First-principles data

At the LDA level, a (100) superlattice of rutile TiO2 and SiO2 (2 and 1 cation planes in turn, stress-free, space group Pnnm, the ideal rutile cell's axes, single domain at 0 K and fixed strain) (remark: the same calculation in r2SCAN+rVV10 missed its lab check; undoped rutile TiO2 comes out much too soft) shows a mean static permittivity of 49.6, a static permittivity normal to the layers of 29.8, a static permittivity along a of 29.8, a static permittivity along b of 27.0 and a static permittivity along c of 92.1.
At the r2SCAN+rVV10//rev-vdW-DF2 level, Ru(tmm)(CO) adsorbed on Al-terminated RuAl(100) (tmm: trimethylenemethane) (remark: the same calculation in rev-vdW-DF2 missed its lab check) shows a formation energy (against Ru(s), CH4(g), H2O(g) and H2(g)) of 5.19 eV.
According to r2SCAN+rVV10, restructured a-InGaZnO4 with OH groups after adsorption of 1.7 HCl molecules per nm² (1.16 nm^2 surface supercell) (remark: a rebuilt layer, which a real surface needn't reach; one patch of a glass that a learned potential made) has a mean Bader charge before the modification (surface O bonded to 1 H of the added atoms) of -1.25 e, a mean Bader charge after the modification (surface O bonded to 1 H of the added atoms) of -1.25 e, a mean length of the intact back bonds to Ga, Zn before the modification (surface O bonded to 1 H of the added atoms) of 1.846 Å and a mean length of the intact back bonds to Ga, Zn after the modification (surface O bonded to 1 H of the added atoms) of 1.997 Å.
According to r2SCAN molecular dynamics, a primary Si recoil in cubic silicon (Si) (Fd-3m) (primary knock-on atom with 4 bonds to Si, given 18.8 eV of kinetic energy along [-0.49 -1 -0.87], 56° from head-on with a bonded neighbor, aimed 1.4 Å wide of the Si atom 3.6 Å ahead, one 144-atom simulation at 0 K) has a kinetic energy of the struck atom (at 37.6 fs) of 7.28 eV, a kinetic energy of the struck atom (at 55.45 fs) of 6.76 eV, a kinetic energy of the struck atom (at 81.89 fs) of 0.09 eV and a kinetic energy of the struck atom (at 122.86 fs) of 0.03 eV.
At the ωB97M(2)//PBE0-D3(BJ) level, gaseous [MoEt5]2 (remark: a ground state's spin is unsure) shows an energy of the broken-symmetry singlet relative to the triplet of 0.0 kJ/mol.
According to GGA-PBEsol, orthorhombic NbRhP (Pnma) (structure optimized with r2SCAN, axes chosen so that c > a > b) has a mean Fermi velocity of 2.88 ×10⁵ m/s.
At the transition-state theory on optB88-vdW//r2SCAN+rVV10 level, the reaction [C5H14NSi]* + Mo(NtBu)2(NMe2)2 → NMe2* + [C5H14NSi]Mo(NtBu)2(NMe2)* (Mo(NtBu)2(NMe2)2 = bis(tert-butylimido)bis(dimethylamido)molybdenum) at a full inhibitor layer of (dimethylamino)trimethylsilane (bound by SiMe3(NMe2) → SiC5H14N* + ½ H2; 2.0 per nm²) on W (110), bare (1.48 nm² slab cell, gas phase at 10 Pa) (remark: not checked against measurements; its electronic state is in doubt; with estimated vibrations) shows a Arrhenius activation energy of the reaction from the adsorbed state (250 °C) of 2.11 eV, a log10 of the rate constant of the reaction from the adsorbed state in s⁻¹ (250 °C) of -11.1 and a log10 of the forward rate per site in s⁻¹, ignoring the reverse reaction (250 °C) of -18.6.
At the HSE06 ΔSCF on r2SCAN+rVV10 geometries level, a C atom (in a molecule with no bond to the surface; bonded to H, 2 C and Hf; one of 8 alike) of intact adsorbed Hf(MeCp)2Me(OMe) on non-crystalline SiO2 carrying 4.1 Si-CH3 terminations per nm² of surface (adsorbed at a surface density of 0.69 × 10¹⁴ per cm²) (remark: not checked against measurements; one small patch, and a learned potential made the glass) shows a core-level C 1s binding-energy shift (relative to C bonded to H, 2 C and Hf in gaseous Hf(MeCp)2Me(OMe), 1.42, 1.42 and 2.50 Å from its heavy neighbours) of -0.92 eV.